DFT results

r²SCAN run on an O vacancy with added N near the interface of amorphous HfO2 on amorphous SiO2, 1.2 Å into the amorphous HfO2 from interface 1 (remark: one site in one model; a metastable level in HSE06; includes a wider rearrangement of the stack; the same calculation in HSE06 missed its lab check) finished: ε(+2/+1) − E_VBM, a-HfO2 = 1.72 eV, ε(+1/0) − E_VBM, a-HfO2 = 1.13 eV
TASK run on O vacancy with added H near the amorphous HfO2/amorphous Al2O3 interface, 0.1 Å into the a-Al2O3 from interface 1 (remark: one site in one model; the passivant doesn't stay bonded at the defect; its depth differs with its charge; the same calculation in HSE06 missed its lab check) finished: ε(+3/+1) − E_VBM, a-HfO2 = 2.82 eV